| compound | case | theory | remark | O K-edge XANES onset shift (same atom, with defect minus without) [eV] | shift of the intensity-weighted mean energy of the O K-edge absorption vs. the same atom with the defect absent [eV] |
|---|---|---|---|---|---|
| a-InGaZnO4 (cooling rate 270 K/ps) | O atom (of a hydroxyl; neighbours Zn at 2.09 Å (which has 4 O), In at 2.28 Å (6 O), In at 2.52 Å (6 O); H at 0.977 Å; 0.98 Å from the defect) at interstitial H (charge +1; as a hydroxyl; nearest metals Zn at 2.4 Å, Zn at 2.6 Å, In at 2.7 Å, Ga at 3.0 Å and In at 3.0 Å) | LAK with a full core hole on r2SCAN geometries | such values missed their lab check; a learned potential made the glass; includes a lasting rearrangement of the glass | 1.41 | 0.58 |